First-principles data

| Compound | Symmetry | System | Method | Remark | Result |
|---|---|---|---|---|---|
| bare Mo(110) as against amorphous SiO2 with 4.1 × 10¹⁴ OH/cm² | - | initial uptake of trimethylgallium after the inhibitor aniline (100 Pa; a layer with a one-molecule gap in each cell wherever it stays), 10 Pa precursor partial pressure | transition-state theory on optB88-vdW//r²SCAN+rVV10 (no better than guessing on published processes) | r2SCAN+rVV10 missed its lab check on sticking probabilities; first steps on ideal surfaces, not a film's selectivity; one patch of a glass that a learned potential made; the limits are for a further step that takes 1 s or no time; the slab has a lower form; this approach missed its lab check on selectivity; uptake on Mo(110) may be too high | lower limit of log10 of the uptake rate on Mo(110) over that on SiO2 (350 °C) 0.0; upper limit of log10 of the uptake rate on Mo(110) over that on SiO2 (350 °C) 1.3 |
| cubic diamond (C) | - | point defect Sc_{C}, lowest formation energy configuration for each q | DD-r²SCAN | - | lowest principal value of the elastic dipole (positive if it expands the crystal) (charge 0) 24.4 eV; middle principal value of the elastic dipole (positive if it expands the crystal) (charge 0) 36.2 eV; highest principal value of the elastic dipole (positive if it expands the crystal) (charge 0) 53.8 eV |
| native copper oxide modeled as Cu2O(100) with 5.6 bridging OH nm⁻² | - | reaction C6H11* + H2 → C6H12 + H* at a full inhibitor layer of 3-hexyne (bound by hexyne + H* → C6H11*; 2.8 per nm²), 1.43 nm² periodic slab, gas held at 10 Pa | transition-state theory on r²SCAN+rVV10 | this method missed its lab check on layers' densities and losses; a spin crossing wasn't calculated; with estimated vibrations | log10 of the prefactor of the reaction from the adsorbed state in s⁻¹ (250 °C) 11.8; log10 of the rate constant of the reaction from the adsorbed state in s⁻¹ (250 °C) -6.6 |
| anatase TiO2/ZrO2 (001) superlattice | - | cation planes per layer: 2 and 2 alternating, stress: 0, space group: P21/m, axes: ideal anatase cell, a ≤ b | PBEsol | the same calculation in PBEsol on the r2SCAN+rVV10 structure missed its lab check | optical permittivity along a 5.45; optical permittivity along b 5.25; optical permittivity along c 5.07 |
| elementary step *BH → *B + *H on Mo(321) | - | - | harmonic transition-state theory on rev-vdW-DF2 | this method missed its lab check on barriers | log10 of the forward rate constant in s⁻¹ (200 °C) 9.4; log10 of the forward rate constant in s⁻¹ (300 °C) 10.1; log10 of the forward rate constant in s⁻¹ (400 °C) 10.5; log10 of the backward rate constant in s⁻¹ (300 °C, per site at unit coverages) 9.6 |
| gas-phase reaction MoF5(OiPr) → MoF5 + OiPr | - | - | ωB97M-V//PBE0-D3(BJ) | not checked against measurements; unsure, as CCSD(T) disagrees | bond dissociation enthalpy at 298 K 255.8 kJ/mol; Gibbs energy of reaction at 298 K and 1 bar 198 kJ/mol; Gibbs energy of reaction at 500 K and 1 bar 157 kJ/mol; Gibbs energy of reaction at 700 K and 1 bar 116 kJ/mol |
| ZnGaInO4 | P2/m, No. 10 | point defect Os_{Ga}, Ga and Zn ordered in rows, charge +3, spin 1, about Cs symmetry, nucleus: O with 1 Ga at 1.93 Å, 1 Os at 2.06 Å and 2 Zn at 2.10 Å, 2.06 Å from the atom with the most spin | r²SCAN on HSE06 geometries | the sign means little, as η is near 1 | quadrupole coupling eQVzz/h of ¹⁷O 2.39 MHz |
| single Ru adatom on Co(0001) with 0.25 ML Pd substituted into the top layer | - | - | r²SCAN+rVV10 | this method missed its lab check on metal adatoms; the added element's arrangement is assumed | adsorption energy from the free atom (negative if bound) -5.098 eV |
| Si substituting for Cu at the coincidence interface of Al-terminated θ-CuAl2(001) with TiN(001) | - | substitutional on Cu (2.2 Å from the interface plane, one solute per 0.72 nm²), 1:4 commensurate cells, misorientation 0°, TiN strains 0.3% and 0.3% | r2SCAN | not checked against measurements; an idealized interface, with no sites tried inside the TiN | segregation energy from a substitutional site in bulk CuAl2 (negative if bound) 0.40 eV |
| gas-phase ion-pair formation e⁻ + Te2 → Te⁺ + Te⁻ + e⁻ | - | parent molecule: ditellurium | B2GP-PLYP-D3(BJ)//ωB97X-D3(BJ) | not checked against measurements | thermochemical threshold energy at 0 K 9.49 eV |
| an O vacancy with added N near the interface of amorphous SiO2 on amorphous InGaZnO4 | - | 3.3 Å into the amorphous InGaZnO4 from interface 1 | TASK | one site in one model; a metastable level in HSE06; includes a wider rearrangement of the stack; its depth differs with its charge; the same calculation in HSE06 missed its lab check | transition level above valence band of amorphous InGaZnO4 (+1/0) 1.26 eV |
| O interstitial in amorphous In-Ga-Zn-O (In:Ga:Zn = 1:2:1) | - | at a site where it rests at charge 0 as a peroxide ion, with O bonded to Zn at 2.04 Å, Zn at 2.04 Å, Zn at 2.05 Å, and O bonded to Ga at 2.01 Å, In at 2.20 Å, Fermi level at the conduction band minimum, against ½O2 | DD-PBE0 | a learned potential made the glass; not checked against measurements, and a related check on crystals missed; a single hole may be bound too weakly; one site in one model | formation energy (charge -1) -0.35 eV |
| LaF3 bulk phase | P-3c1 | etch reaction LaF3(s) + CO(g) → LaF3(CO)(g) | HSE06-D3(BJ)//r²SCAN+rVV10 | only r2SCAN+rVV10 has a lab check's verdict | overall reaction energy per atom removed 4.07 eV |
| Ru at the Ir/SiO2 coincidence phase boundary, (111) plane of Ir against the O-terminated (0001) plane of α-quartz SiO2 | - | A = 0.83 nm² per solute, coincidence lattice of 13:4 surface meshes, azimuthal rotation 13.9°, SiO2 strained by -0.4% and -0.4% | r2SCAN | not checked against measurements; an idealized interface, with no sites tried inside the SiO2; the partner has distorted | segregation energy from a substitutional site in bulk Ir (negative if bound) (most stable site) -0.39 eV |
| amorphous gallium-zinc oxide (5:1 Ga:Zn) | - | Ga atom (neighbours O at 1.82, 1.85 and 1.87 Å; H at 1.55 Å; nearest metal Ga at 3.10 Å; 1.55 Å from the defect) at an O vacancy holding two H (charge 0; as two H on metals; the missing O was bonded to 2 Ga and 2 Zn; nearest metals Zn at 1.8 Å, Ga at 2.0 Å, Ga at 2.1 Å, Zn at 2.3 Å and Ga at 3.3 Å) | HSE06 ΔSCF on r²SCAN geometries | not checked against measurements; a learned potential made the glass | core-level Ga 2p binding-energy shift (relative to its element's mean in the defect-free film) -0.27 eV |
| (O2)_i in a-InGaO (In:Ga = 2:1) | - | - | r2SCAN | a learned potential made the glass; not checked against measurements, and a related check on crystals missed | standard deviation over sites beside voids of the transition level (0/-2) 0.33 eV; standard deviation over sites beside voids of the transition level (0/-1) 0.41 eV; standard deviation over sites beside voids of the transition level (-1/-2) 0.41 eV |
| gas-phase dissociative electron attachment e⁻ + Bi(OtBu) → Bi + OtBu⁻ | - | - | ωB97M-V//ωB97X-D3(BJ) | not checked against measurements | thermochemical threshold energy at 0 K 0.54 eV |
| Si4O5N2 on Si(001) | - | Si dangling bond (backed by three Si, a centre of the Pb family) near the interface, 0.9 Å into the Si from interface 1, total charge 0, reaction: Si-H → bare Si + H in a nearby bond | HSE06 + transition-state theory with a kT/h prefactor | one path at one site in one model; this method missed its lab check | log10 of the zero-point-corrected forward rate per second (at 125 °C) -18.5; log10 of the zero-point-corrected forward rate per second (at 400 °C) -5.4; log10 of the zero-point-corrected reverse rate per second (at 125 °C) 6.6; log10 of the zero-point-corrected reverse rate per second (at 400 °C) 9.4 |
| the gas-phase ligand exchange SiBr4 + AlCl3 → SiBr3Cl + AlBrCl2 | - | - | transition-state theory with Eckart tunneling on ωB97M-V//ωB97X-D3(BJ) | not checked against measurements | log10 of the rate constant in cm³ molecule⁻¹ s⁻¹ (100 °C, high-pressure limit) -23.4; log10 of the rate constant in cm³ molecule⁻¹ s⁻¹ (200 °C, high-pressure limit) -21.6; log10 of the rate constant in cm³ molecule⁻¹ s⁻¹ (300 °C, high-pressure limit) -20.4; log10 of the rate constant in cm³ molecule⁻¹ s⁻¹ (400 °C, high-pressure limit) -19.5 |
| surface obtained by adsorbing 4.6 HF per nm² on the bare (111) face of bixbyite-structured Y2O3 | - | reaction HF(g) → HF(surface, split or whole), 1.94 nm² surface cell | rev-vdW-DF2//r²SCAN+rVV10 | not checked against measurements; a rebuilt layer, which a real surface needn't reach | mean reaction energy (from zero up to this coverage) -2.31 eV; mean reaction energy (from 3.1 per nm² up to this coverage) -2.10 eV |
| amorphous indium-gallium oxide (1:2 In:Ga) | - | O atom (bonded to 3 Ga; 2.56 Å from the defect) at interstitial H (charge -1; as a hydroxyl; nearest metals Ga at 2.3 Å, Ga at 2.5 Å, In at 2.7 Å, Ga at 2.9 Å and In at 3.1 Å) | r2SCAN | such values missed their lab check; a learned potential made the glass; metals trap two of the electrons, and in HSE06 such forms are almost never as stable as charge +1 | quadrupole coupling C_Q of ¹⁷O 4.60 MHz; field-gradient asymmetry η 0.50 |
| CH3C on Rh(111) | - | surface cell area 1.01 nm² | r²SCAN+rVV10//rev-vdW-DF2 | the slab's lower magnetic state isn't used | mean formation energy per adsorbate (1.0 per nm², against CH4(g) and H2(g)) 0.91 eV; mean formation energy per adsorbate (4.0 per nm², against CH4(g) and H2(g)) 0.97 eV; mean formation energy per adsorbate (5.0 per nm², against CH4(g) and H2(g)) 0.99 eV; mean formation energy per adsorbate (6.0 per nm², against CH4(g) and H2(g)) 1.01 eV; mean formation energy per adsorbate (7.0 per nm², against CH4(g) and H2(g)) 1.05 eV; mean formation energy per adsorbate (7.9 per nm², against CH4(g) and H2(g)) 1.10 eV |
| gas-phase dissociation HfCl3(OPh)⁺ → HfCl2(OPh) + Cl⁺ | - | - | ωB97M-V//ωB97X-D3(BJ) | not checked against measurements | dissociation energy at 0 K 9.81 eV |
| bismuth interstitial in amorphous Al2O3 | - | total charge +1, sample mean over the set of cells | DD-PBE0 on r²SCAN geometries | not checked against measurements; a learned potential made the glass; a lower path may be missing | barrier to migrate 10 Å from its lowest site 4.59 eV |